DFT results

Q: What does rMS-RPBEl give for B2 PdAl (Pm-3m) (-1% uniaxial strain along [111])?
A: The density of states within about 0.2 eV of the Fermi level is 0.312 states/eV per atom, the mean Fermi velocity is 10.56 10⁵ m/s, the energy relative to the unstrained cell is 1.074 meV/atom and the uniaxial stress, positive in tension is -2.495 GPa.